First-principles data

Crystal	Symmetry	Case	Method	Remark	Result	experimental value
GaAlNP	Cm, No. 8	-	MACE-MPA-0 (machine-learned potential)	-	volume 15.4 Å³/atom	-
α-tin monoxide	P4/nmm, No. 129	-	SevenNet-0 (machine-learned potential)	doubtful: it includes the strain energy of another functional's geometry	energy relative to the Cmc21 structure -111.3 meV/atom	-
Cd2AsI	R3m, No. 160	-	PBE+D3(BJ)	-	lattice constant a 4.506 Å; lattice constant c 22.50 Å; density 5.372 g/cm³; mean distance to the nearest neighbour 2.680 Å	-
TaNbO5	Pmn2_1, No. 31	+3% strain along [001], no Poisson relaxation	HSE06@PBE	-	computed smallest direct gap 4.622 eV	-
InGaSbAs	Pmm2, No. 25	-	DFT (PBE)	-	density 5.302 g/cm³; mean distance to the nearest neighbour 2.627 Å; lattice constant a 4.361 Å; lattice constant b 4.396 Å; lattice constant c 6.228 Å; mean distance from the Sb site to its 4 nearest neighbours 2.750 Å	-
LaScTa2O8	Cm	-1% uniaxial strain along [100]	DFT (PBEsol)	-	volume 13.2 Å³/atom	-
La2FeAlO6	P4/mmm, No. 123	3 GPa	DFT (PBE)	-	lattice constant a 3.803 Å; lattice constant c 7.671 Å; density 6.835 g/cm³; mean distance to the nearest neighbour 2.053 Å; shortest distance from La to its first shell of neighbours 2.689 Å; longest distance from La to its first shell of neighbours 2.702 Å	-
BiAlPAs	Pmm2, No. 25	-	DFT (PBE)	doubtful	density of states within about 0.2 eV of the Fermi level 0.168 states/eV per atom	-
ordered Hf0.6Ti0.4N	Immm, No. 71	-	DFT (PBE)	doubtful: it includes the strain energy of another functional's geometry	formation energy -1.88 eV/atom	-
Mg3ZrHf2O9	P4/mmm, No. 123	-	SevenNet-0 (machine-learned potential)	-	volume 13.7 Å³/atom	-
3C-silicon carbide	F-43m, No. 216	-2.4% strain applied along the [001] axis	DFT (PBEsol)	-	computed smallest direct gap 4.416 eV	unstrained SiC (3C, F-43m): smallest direct gap = 6.0 eV (298 K)
ZrTa7C8	P2/m, No. 10	2.5 GPa	DFT (r2SCAN)	-	computed band gap 0.00 eV	-
epsilon-InSe	P-6m2	-3% biaxial strain in the (0001) plane	DFT (LDA)	-	energy relative to the unstrained cell 13.92 meV/atom; mean in-plane stress, positive in tension -2.751 GPa	-
TiTaO4	Pmn21	-	LAK	-	magnetic moment 0.07 μB/atom	-
CdZn5S5Se	P3m1, No. 156	biaxial ε_∥ = -2%, (11-20) plane	DFT (PBE)	-	volume 21.1 Å³/atom	-
Sn2HfGeSi2N8	Cm, No. 8	-0.8% strain applied along the [001] axis	DFT (PBEsol)	-	longest distance from Hf to its first shell of neighbours 2.225 Å; mean transverse strain 0.168 %	-
Mg2ZrO4	Imma, No. 74	-	DFT (PBE)	doubtful: it includes the strain energy of another functional's geometry	formation energy -3.07 eV/atom	-
SiO2 (silica)	P6_322, No. 182	biaxial ε_∥ = +2.4%, (0001) plane	HSE06@PBE	-	computed band gap 7.16 eV	unstrained SiO2 (amorphous): band gap = 8.9 eV (approximate)
MgZn5O6	R3, No. 146	biaxial ε_∥ = -1.5%, (10-10) plane	rigid-ion Morse (force field)	-	energy relative to the unstrained cell 2.212 meV/atom; mean in-plane stress, positive in tension -1.906 GPa	-
Mo5B2Si	I4/mcm	-	PET-OMat-S (machine-learned potential)	-	formation energy -0.41 eV/atom	-
GaAl2P3	Cmc21	Cmc21 order with 56% unlike pairs	PBE+D3(BJ)	-	computed band gap 1.76 eV	-
Y2Sc5N7	R-3m, No. 166	biaxial ε_∥ = -0.75%, (0001) plane	PET-OMAD-S (machine-learned potential)	-	volume 11.9 Å³/atom	-
Al3As2Sb	Imm2, No. 44	-	r2SCAN+D3(BJ)	-	computed band gap 1.32 eV	-
CoAl2	I4/mmm, No. 139	-	PET-OMat-S (machine-learned potential)	without LO-TO splitting	highest zone-center phonon 432 cm-1	-
oldhamite (calcium sulfide)	-	-	PBE+SOC	-	computed smallest direct gap 3.142 eV	smallest direct gap = 5.34 eV (NaCl structure, 2 K, at X)
Mg2PdZn	P4/mmm	-	revPBE	-	density of states within about 0.2 eV of the Fermi level 0.309 states/eV per atom; shear modulus (Hill average) 33.57 GPa; Young's modulus (Hill average) 84.71 GPa; elastic constant C11 80.86 GPa; elastic constant C12 48.49 GPa; elastic constant C13 49.08 GPa	-
Ti4Nb2CN	P-3m1, No. 164	-	DFT (LDA)	-	formation energy -0.78 eV/atom	-
HfSn2SiO8	Pmmm, No. 47	-	HSE06@PBE	-	computed band gap 3.55 eV	-
MoO3 (molybdenum trioxide)	-	free-standing 2D crystal, biaxial in-plane strain ε = -0.75%	PBE+SOC	-	electron affinity 6.66 eV	-
ordered Mg0.25Cd0.75S	P3m1, No. 156	-	DFT (PBE)	-	elastic constant C33 86.67 GPa; elastic constant C44 15.54 GPa	-
Cd3BiNAs2	P-6m2, No. 187	6 GPa	DFT (r2SCAN)	-	lattice constant a 4.260 Å; lattice constant c 10.84 Å; density 6.920 g/cm³; mean distance to the nearest neighbour 2.411 Å; shortest distance from N to its first shell of neighbours 2.366 Å; longest distance from N to its first shell of neighbours 2.459 Å	-
ordered Sn0.5Ge0.5Se	P4mm, No. 99	-	rev-vdW-DF2	-	formation energy -0.18 eV/atom	-